Simulation summary

- monoclinic Zn₂(BO₃)(OH) [P2₁]: r2SCAN+rVV10 net spin moment 0.00 μ_B/atom
- Si: the Si(001) surface with 1 B, 1 P and 1 H added, and 1 Si removed, structure 7e01d6: r2SCAN ΔE vs. initial structure -0.32 eV
- GaP–AlP alloy (40% AlP) doped with Be to 10^17.85 cm⁻³, grown at 1000 °C, anion share 0.45 and a hydrogen partial pressure of 10^−1 bar, with a post-growth anneal at 550 °C: VASP (PBEsol) log10 p (cm^-3) 17.76, acceptor ionization energy 0.0561 eV, log10 of the compensating charge density in cm⁻³ 12.92, supersaturation Δμ -0.997 eV
- MgGa2S4 [I-4]: r2SCAN ρ_calc 3.12 g cm⁻³, energy above the lowest-energy combination of other phases 6 meV per atom, cohesive energy of the solid 3.82 eV atom⁻¹